Calculated properties

β-silicon nitride, iridium interstitial, net spin 1 μB at charge 0 and 0 μB at charge -1 by r²SCAN + one-dimensional multiphonon theory with HSE06 coupling (remark: the carrier changes its orbital on the way; from an extrapolated curve; other routes probably dominate; such values missed their lab check badly, and real capture can be far faster) → hole trapping cross-section at 300 K, direct multiphonon mechanism, trap charge -1 before capture 6.2e-17 cm²